[DFT-r2SCAN] tantalum impurity at the CSL Σ5 (310)[001] symmetric tilt boundary in fcc copper, area per solute atom of 0.81 nm² (remark: not checked against measurements): free-surface segregation energy from a substitutional site in bulk Cu (negative if bound) (solute left where the cleavage finds it) = 0.75 eV
[DFT-r2SCAN] Mg at the coincidence interface of Cu(111) with N-terminated TiN(111), one solute atom per 0.66 nm², matched at 4:3 surface cells, rotated by 30°, TiN strained by -2.4% and -2.4% (remark: not checked against measurements; an idealized interface, with no sites tried inside the TiN; the two sides sheared, so it depends on the coverage): free-surface segregation energy from a substitutional site in bulk Cu (negative if bound) (solute on the TiN fracture surface) = -2.76 eV